{"compound": "tetragonal ZrTi2Ga5", "space_group": "No. 139", "method": "DFT (r2SCAN)", "ε1 at 633 nm": 7.7, "imaginary part of the dielectric constant at a wavelength of 633 nm": 26}
{"compound": "tetragonal Ba2SrCaPt", "space_group": "No. 123", "method": "DFT (r2SCAN)", "ε1 at 633 nm": -7.9, "imaginary part of the dielectric constant at a wavelength of 633 nm": 6.6}
{"compound": "orthorhombic Hf2CuC", "space_group": "No. 63", "method": "DFT (r2SCAN)", "ε1 at 633 nm": 1.1, "imaginary part of the dielectric constant at a wavelength of 633 nm": 16}
{"compound": "orthorhombic Sc2RhCuGa4", "space_group": "No. 38", "method": "DFT (r2SCAN)", "ε1 at 633 nm": -1.2, "imaginary part of the dielectric constant at a wavelength of 633 nm": 22}
{"compound": "orthorhombic Zr3IrC", "space_group": "No. 63", "method": "DFT (r2SCAN)", "ε1 at 633 nm": 0.36, "imaginary part of the dielectric constant at a wavelength of 633 nm": 21}
{"compound": "tetragonal TaNi7As2", "space_group": "No. 139", "method": "DFT (r2SCAN)", "ε1 at 633 nm": -5.2, "imaginary part of the dielectric constant at a wavelength of 633 nm": 26}
{"compound": "trigonal HfZrBiAs", "space_group": "No. 164", "method": "DFT (r2SCAN)", "ε1 at 633 nm": 6.1, "imaginary part of the dielectric constant at a wavelength of 633 nm": 16}
{"compound": "Sc2PdAgGa4", "space_group": "Amm2", "method": "DFT (r2SCAN)", "ε1 at 633 nm": -0.22, "imaginary part of the dielectric constant at a wavelength of 633 nm": 23}
{"compound": "orthorhombic Y2Ru2Zn", "space_group": "No. 71", "method": "DFT (r2SCAN)", "ε1 at 633 nm": -0.04, "imaginary part of the dielectric constant at a wavelength of 633 nm": 17}
{"compound": "tetragonal Li4Pd2TlGe", "space_group": "No. 115", "method": "DFT (r2SCAN)", "ε1 at 633 nm": -12, "imaginary part of the dielectric constant at a wavelength of 633 nm": 3.8}
{"compound": "RbNbSe3", "space_group": "Cmc21", "method": "r2SCAN+rVV10", "ε1 at 633 nm": 8.7, "imaginary part of the dielectric constant at a wavelength of 633 nm": 10}
{"compound": "orthorhombic Sc5IrPt2", "space_group": "No. 55", "method": "DFT (r2SCAN)", "ε1 at 633 nm": -0.62, "imaginary part of the dielectric constant at a wavelength of 633 nm": 17}
{"compound": "trigonal Zr4CAs2N", "space_group": "No. 164", "method": "DFT (r2SCAN)", "ε1 at 633 nm": 3.6, "imaginary part of the dielectric constant at a wavelength of 633 nm": 16}
{"compound": "NiCu3", "space_group": "R-3m", "method": "DFT (r2SCAN)", "ε1 at 633 nm": -13, "imaginary part of the dielectric constant at a wavelength of 633 nm": 17}
{"compound": "Ta3Mo2Pt", "space_group": "P4/mmm", "method": "DFT (r2SCAN)", "ε1 at 633 nm": 0.04, "imaginary part of the dielectric constant at a wavelength of 633 nm": 41}
{"compound": "PtCu6Zn2", "space_group": "C2/m", "method": "DFT (r2SCAN)", "ε1 at 633 nm": -13, "imaginary part of the dielectric constant at a wavelength of 633 nm": 7.9}
{"compound": "rhombohedral Y2Au15In2", "space_group": "No. 166", "method": "DFT (r2SCAN)", "ε1 at 633 nm": -11, "imaginary part of the dielectric constant at a wavelength of 633 nm": 12}
{"compound": "Cu2Au2Ga", "space_group": "Cmc21", "method": "DFT (r2SCAN)", "ε1 at 633 nm": -11, "imaginary part of the dielectric constant at a wavelength of 633 nm": 18}
{"compound": "tetragonal CaPd7Bi2", "space_group": "No. 139", "method": "DFT (r2SCAN)", "ε1 at 633 nm": -2.0, "imaginary part of the dielectric constant at a wavelength of 633 nm": 23}
{"compound": "tetragonal La2ScNi3Ge4", "space_group": "No. 115", "method": "DFT (r2SCAN)", "ε1 at 633 nm": 2.1, "imaginary part of the dielectric constant at a wavelength of 633 nm": 14}
{"compound": "cubic V6CoGa", "space_group": "No. 200", "method": "DFT (r2SCAN)", "ε1 at 633 nm": -10, "imaginary part of the dielectric constant at a wavelength of 633 nm": 32}
{"compound": "cubic LaYAgGa", "space_group": "No. 216", "method": "DFT (r2SCAN)", "ε1 at 633 nm": 0.26, "imaginary part of the dielectric constant at a wavelength of 633 nm": 16}
{"compound": "monoclinic Sr2AlSn3", "space_group": "No. 8", "method": "DFT (r2SCAN)", "ε1 at 633 nm": 0.65, "imaginary part of the dielectric constant at a wavelength of 633 nm": 20}
{"compound": "NiRu3P4", "space_group": "Pm", "method": "DFT (r2SCAN)", "ε1 at 633 nm": 10, "imaginary part of the dielectric constant at a wavelength of 633 nm": 19}